Task: estimate the DD-PBE0 on HSE06 geometries result for Ca on Al's site next to interstitial Cu in alpha-Al2O3 in R-3c (charge +1, spin 1/2, about C1 symmetry, nucleus: O with 1 Cu at 1.86 Å, 3 Al at 1.87 to 2.08 Å and 1 Ca at 2.31 Å, 1.86 Å from the atom with the most spin).
Answer: ¹⁷O hyperfine coupling (A_xx + A_yy + A_zz)/3 -39.1 MHz, anisotropic ¹⁷O hyperfine coupling constant b (A∥ = a + 2b) -17.8 MHz, nuclear quadrupole coupling constant of ¹⁷O -2.79 MHz and net unpaired spin inside the atomic Voronoi polyhedron 0.093 electrons

Task: estimate the r²SCAN result for interstitial H near the interface of amorphous ZrO2 on amorphous Al2O3 (1.6 Å into the amorphous ZrO2 from interface 2, bonded to 1 O at charge +1, bonded to 2 Zr at charge -1) (remark: one site in one model; its depth differs with its charge; the same calculation in HSE06 missed its lab check).
Answer: defect level (+1/-1) above E_V of a-ZrO2 2.75 eV

Q: What does r²SCAN+rVV10 with HSE06 band edges + a hydrogenic model with r²SCAN's band mass give for I_{As} in Al2SbAs in P-4m2 (an ordered alloy) (remark: spin-orbit coupling matters here, and is left out)?
A: The ε(2+/1+) − E_v is 1.24 eV, the E_c − ε(2+/1+) is 0.10 eV, the ε(1+/0) − E_v is 1.31 eV and the E_c − ε(1+/0) is 0.02 eV.

Task: estimate the result of a collision-limit estimate on PBE0-D3(BJ) for the gas-phase reaction LaCp2Et → LaCp2 + Et (remark: not checked against measurements).
Answer: log10 k_∞ (s⁻¹), upper bound, 200 °C -7.6, log10 k_∞ (s⁻¹), upper bound, 300 °C -3.0 and log10 k_∞ (s⁻¹), upper bound, 400 °C 0.3

Q: What does r²SCAN give for an Y_{Zr}-Si_{Zr} pair in monoclinic zirconia in P21/c (charge -1)?
A: The mean Bader charge on the 2 O atoms in the higher-valued of 2 groups at 2.9 Å from the defect centre is -1.31 e, the Bader atomic charge at a single O site (distance to defect centre: 3.2 Å) is -1.30 e, the Bader atomic charge at a single O site (distance to defect centre: 3.3 Å) is -1.37 e, the Bader atomic charge at a single O site (distance to defect centre: 3.5 Å) is -1.52 e, the Bader atomic charge at a single O site (distance to defect centre: 3.8 Å) is -1.37 e and the Bader atomic charge at a single O site (distance to defect centre: 4.1 Å) is -1.30 e.

Q: What does r²SCAN on HSE06 geometries give for a P_{Si}-C_{N} pair in sinoite (disilicon dinitride oxide) (charge +1, spin 1/2, about C1 symmetry, nucleus: C with 1 P at 1.73 Å and 2 Si at 1.83 to 1.84 Å, part of the defect and with the most spin)?
A: The net unpaired spin inside the atomic Voronoi polyhedron is 0.768 electrons.

Q: What does ωB97M-V//ωB97X-D3(BJ) give for the gas-phase dissociative ionization e⁻ + TeCl(OSiMe3) → Te(OSiMe3) + Cl⁺ + 2 e⁻ (remark: not checked against measurements)?
A: The thermochemical onset at 0 K is 15.68 eV.

Q: What does HSE06 on r²SCAN geometries give for perfect 60° dislocation with an interstitial Ni at its core, in silicon in Fd-3m (Burgers vector 1/2⟨110⟩, line along ⟨110⟩, glide plane (111), core structure: glide set, with a 5/7 ring and its core atoms paired along the line, one defect per 15.4 Å of line) (remark: not checked against measurements)?
A: The most stable charge state at the dislocation core with the Fermi level at mid-gap is 0.00 e and the ground-state charge of the defect in bulk material away from the dislocation, E_F at the middle of the band gap is 0.00 e.

Q: What does HSE give for the oxygen vacancy near the interface between a HfO2/SiO2 stack and Si0.75Ge0.25(001) strained to the silicon lattice (1.3 Å into the amorphous SiO2 from interface 1, the upper (001) face of Si0.75Ge0.25 against SiO2, at a site bonded to 2 Si) (remark: one site in one model)?
A: The net magnetic moment (spin only) in charge state 0 is 0.00 μB and the d_min(Si–Si) across the vacancy, q = 0 is 2.62 Å.

Task: estimate the PBE0-D3(BJ)/SMD//B3LYP-D4 result for the aqueous-phase hydrolysis of the Ge-O linkage by water in the Ge(OH)-OGeOH cluster representing GeO (3 further explicit waters, in pure water, associative path) (remark: this method missed its lab check; the change with temperature is unreliable).
Answer: base-10 logarithm of the per-bond Eyring rate (s⁻¹) in neat water at 80 °C 8.6 and base-10 logarithm of the per-bond Eyring rate (s⁻¹) in neat water at 160 °C 7.9

Task: estimate the ωB97X-D3(BJ) result for the gas-phase ligand exchange MoH2(EtCp)2 + SiH2Cl2 → MoH(EtCp)2Cl + SiH3Cl.
Answer: reaction entropy ΔS_r (298 K, 1 bar) -9.4 J/(mol K) and ZPE correction to ΔH_rxn 0.8 kJ/mol

Q: What does r²SCAN+rVV10 give for a free-standing Hf0.5Zr0.5O2 slab (parent phase: tetragonal P42/nmc, orientation: (112), cation layers: 8) (indexed on a 3.6 × 3.6 × 5.2 Å cell, Hf and Zr in alternate planes, with 2 H2O taken up on each face per 37 Å² cell) (remark: not checked against measurements; it may have no barrier to the lower form; sensitive to the arrangement of H; only metastable)?
A: The effective coordination number in cation layer 7, counted from the surface with the higher vacuum level is 6.2 and the effective coordination number in cation layer 8, counted from the surface with the higher vacuum level is 6.4.

Task: estimate the optB88-vdW//rev-vdW-DF2 result for the reaction Zr(CH3)Cp2* → Zr(CH3)(Cp)* + (Cp)* on Al-terminated D023-ZrAl3(110) (remark: the same calculation in rev-vdW-DF2 missed its lab check; the barrier may be far too high, as the path may not begin at the reactant's lowest pose).
Answer: forward barrier E_a,fwd, referenced to the adsorbed reactant 0.87 eV

Q: What does B3LYP-D4/C-PCM give for the second transition state in the aqueous cleavage of the Si-Si bond of Si(SiH3)(OH)2-SiH3 (a cluster model of silicon) by OH⁻ (2 further explicit waters, etchant at 1 mol/L, associative path; at this point: Si-Si breaks)?
A: The interatomic distance r(Si-Si) for the bond to the departing group is 2.988 Å and the magnitude of the imaginary wavenumber is 116 cm⁻¹.

Q: What does LAK on r²SCAN geometries give for V-doped Ge (Fd-3m, 3.4×10²⁰ cm⁻³, 0.781 at.% substitutional V) (periodic array of neutral dopants, at the undoped r2SCAN lattice, no spin-orbit coupling, conduction band edge taken at L) (remark: not checked against measurements)?
A: The band velocity renormalization v/v_undoped at the Fermi surface (corrected for Brillouin-zone folding) is 0.87, the Bloch spectral weight of the unfolded band at the Fermi level E_F is 91 %, the relative V weight in the band's Fermi-surface states is 6.2 % and the fraction of the band on the replaced host atom prior to doping, at the Fermi surface is 0.8 %.

Task: estimate the r²SCAN result for an interstitial Rh atom in phosphosilicate glass with P/Si ratio 1/8 (charge 0, mean over cells) (remark: not checked against measurements; the glass is a bond-switching model).
Answer: migration barrier over 10 Å from the lowest-energy site 1.58 eV

Q: What does TASK give for an As-site vacancy near the interface of Al2O3 atop As-terminated In0.5Ga0.5As(001) (6.8 Å into the In0.5Ga0.5As from interface 1, the upper As-terminated (001) face of In0.5Ga0.5As against Al2O3, at a site bonded to 2 Ga + 2 In) (remark: one site in one model; a metastable level in HSE06; the same calculation in HSE06 missed its lab check)?
A: The +1/0 trap level above the In0.5Ga0.5As valence band edge is 0.65 eV and the 0/-1 trap level above the In0.5Ga0.5As valence band edge is 0.68 eV.

Task: estimate the HSE06-D3(BJ)//r²SCAN+rVV10 result for the etch step *ZnCl + HCl(g) → *ZnCl-Cl + H (on 1 S) (HCl splitting its H-Cl bond; once the site has reacted with 1 HCl) on sphalerite-type ZnS(110), clean surface (1.22 nm² cell) (remark: not checked against measurements; a barrierless path may exist; a higher saddle may lie on the way; the saddle covers only a later part of the step; the saddle covers only part of the step).
Answer: E_a,rev 0.06 eV

Q: What does PBEsol on HSE06 geometries give for Ag on Ga's site in wurtzite GaN in P63mc (charge -1, spin 1/2, about C3v symmetry, nucleus: Ag with 4 N at 2.14 to 2.20 Å, part of the defect, 2.14 Å from the atom with the most spin)?
A: The net unpaired spin inside the atomic Voronoi polyhedron is 0.291 electrons.

Task: estimate the r²SCAN-D4/SMD//B3LYP-D4 with 12 explicit outer waters result for the loss of H⁺ from [Ni(NH2OH)(H2O)5]²⁺ to form [Ni(NH2OH)(OH)(H2O)4]⁺ in aqueous solution (ligand, in any protonation state: hydroxylamine) (remark: the same calculation in ωB97M-V/SMD missed its lab check; the method's mean absolute error on like measurements is 2.6 log units).
Answer: pK_a at 25 °C 3.8

Task: estimate the r²SCAN+rVV10 result for a C atom (bonded to H, 2 C and Ru, and to Hf of the surface) of intact adsorbed Ru(EtCp)2 on F-terminated monoclinic HfO2(001) (7.6 bridging F/nm²) (coverage 0.95 per nm²) (remark: one of several forms of this termination; the surface is metastable, as it has a lower form).
Answer: carbon–hydrogen bond length 1.08 Å, minimum bond distance r_min(C–C) 1.44 Å, maximum bond distance r_max(C–C) 1.45 Å, carbon–ruthenium bond length 2.18 Å, interatomic distance of the C-Hf bond (adsorbate to substrate) 2.83 Å and z coordinate relative to the highest non-hydrogen atom of the slab without adsorbate 1.4 Å

Task: estimate the r²SCAN+rVV10 with HSE06 band edges result for Br on Te's site in rhombohedral Bi2Te3 in R-3m (on the 3a site with 6 Bi neighbours at a mean 3.27 Å) (remark: this method missed its lab check).
Answer: q_max (stable charge states) 1 e and lowest stable charge state q 0.00 e

Q: What does r²SCAN give for an O atom (bonded to 1 In and 2 Ga; 2.27 Å from the defect) at interstitial H (charge +1; as a hydroxyl; nearest metals Ga at 2.4 Å, Zn at 2.5 Å, Ga at 2.8 Å, Zn at 2.9 Å and Ga at 3.1 Å) in amorphous multicomponent oxide with In, Ga and Zn cations in a mole ratio of 3:2:1 (remark: such values missed their lab check; a learned potential made the glass)?
A: The C_Q(¹⁷O) is 4.50 MHz and the asymmetry parameter of the nuclear quadrupole interaction is 0.27.

Task: estimate the r²SCAN-D4//ωB97X-D3(BJ) result for the reactant complex of the gas-phase ligand exchange Pt(acac)2 + BCl3 → Pt(acac)Cl + BCl2OC(CH3)(CHC(CH3)(O)) (singlet; acac: acetylacetonate) (remark: not checked against measurements).
Answer: ΔH(298 K) relative to separated reactants -4.4 kJ/mol